DFT (r2SCAN) predicts that Al3Zn5Cu3 in R3m has a volume per atom of 13.7 Å³/atom. DFT (r2SCAN) gives AlZn3Ni8Nb4 in Pm-3m a magnetization M of 0.00 Bohr magnetons per atom. r²SCAN+rVV10 with the gap of HSE06, with independent particles predicts that SnIn2CdN4 in Pmn21 has a k_film(193 nm) of 1.15 and a Re(ñ) of the film at 193 nm of 2.12. r²SCAN+rVV10 predicts that ReW2TaS8 in Pmmn has a magnetization M of 0.00 Bohr magnetons per atom.